DFT results

## AgBi2Se3Cl in P21/m, (010) surface, 4.1 Å film
HSE06 hybrid DFT results
calculated electronic band gap: 2.16 eV

## Al2CuNi in Fm-3m
HSE06 hybrid DFT results
calculated electronic band gap: 0.00 eV